First-principles data

Within r²SCAN, HfZrSi2 [Pmc21] is found to have a real part ε1 of the complex permittivity for 633 nm light of 0.68 and an imaginary part of the relative permittivity at 633 nm of 19. Within r²SCAN, Sr2AuAl [Amm2] is found to have an average Bader volume per Sr atom of 23.7 Å^3, an average Bader volume per Au atom of 47.0 Å^3 and an average Bader volume per Al atom of 32.6 Å^3. Pr2WC2 [P42/mnm] was studied in r²SCAN, where its nearest-neighbour bond length d(W–C) equals 2.07 Å and its nearest-neighbour bond length d(Pr–C) equals 2.52 Å. Within r²SCAN, SrMg3Si2 [C2/m] is found to have an elastic stiffness constant C46 of -7.9 GPa. Within r²SCAN, Y3Ni2Ge7 [Cmmm] is found to have a volume-normalized absorption cross section of a small nanosphere in water (400–700 nm) of 14 μm²/μm³ and a volume-normalized absorption cross section of a small nanosphere in water (700–1350 nm) of 3.7 μm²/μm³. ZrCu2 [Cmcm] was studied in r²SCAN, where its EFG tensor eigenvalue Vzz for Zr equals 4.19 ×10²¹ V/m², its asymmetry parameter η of the Zr EFG tensor equals 0.02, its Zr NQCC (absolute value) equals 17.8 MHz, its highest nuclear quadrupole resonance frequency of zirconium equals 5.35 MHz, its EFG tensor eigenvalue Vzz for Cu equals 3.72 ×10²¹ V/m² and its asymmetry parameter η of the Cu EFG tensor equals 0.07. Ba6Y2PtRu3O18 [P3m1] was studied in HSE, where its theoretical direct gap Eg^dir equals 1.45 eV. C38H34N6O2 [P-1] was studied in r²SCAN+rVV10 shifted to the HSE06 gap, where its static refractive index n(0) equals 2.10, its high-frequency dielectric constant equals 4.41, its refractive index at 589 nm equals 2.15, its long-wavelength refractive-index anisotropy equals 0.681, its 589 nm birefringence equals 1.192 and its lowest photon energy with direct absorption coefficient α_dir ≥ 1 μm⁻¹ equals 0.90 eV. Within r²SCAN, MgIr3 [Cmmm] is found to have an atomic volume of 14 Å³/atom. Within r²SCAN, Co4RhS8 [C2/m] is found to have a bare Drude plasma energy of 1.94 eV, a lowest principal unscreened plasma frequency of 1.43 eV, an energy of the lowest plasmon mode of 22.51 eV, a solar absorptance αs (opaque) of 54 %, a T_lum (film thickness 10 nm) of 29 % and a width of the photon-energy range with hyperbolic dispersion of 0.00 eV. Li3Mg2RhO6 [C2/m] was studied in r²SCAN, where its mean Bader charge on lithium atoms equals 0.90 e, its mean Bader charge on magnesium atoms equals 1.74 e, its mean Bader charge on rhodium atoms equals 1.75 e and its mean Bader charge on oxygen atoms equals -1.32 e. Within r²SCAN, CsDyMo2O8 [P2/c] is found to have an elastic stiffness constant C46 of 4.1 GPa.